Ti3C2Si [P63/mmc] by r²SCAN → formation energy from the elements -0.97 eV atom⁻¹
La3Zr3In2C2 [P-4m2] by r²SCAN → formation energy from the elements -0.44 eV atom⁻¹
ordered In$_{0.5}$Ga$_{0.5}$S [R3m, no. 160] by SevenNet-0+D3(BJ) (machine-learned potential) → formation energy from the elements -0.64 eV atom⁻¹
NbWS4 [P-3m1] by PBE+D3(BJ) → formation energy from the elements -1.04 eV atom⁻¹
CdSnCu$_{2}$O$_{4}$ [C2, no. 5] by PBE+D3(BJ) → formation energy from the elements -0.68 eV atom⁻¹
MgSnO$_{2}$ [P4mm, no. 99] by PBEsol+D3 (remark: doubtful: it includes the strain energy of another functional's geometry) → formation energy from the elements -1.83 eV atom⁻¹
Ga$_{3}$Ge$_{2}$ [P4/mbm, no. 127] by MACE-MPA-0 (machine-learned potential) → formation energy from the elements 0.15 eV atom⁻¹
HfTa2Nb2Ge5 [R3m] by GGA-PBE → formation energy from the elements -0.12 eV atom⁻¹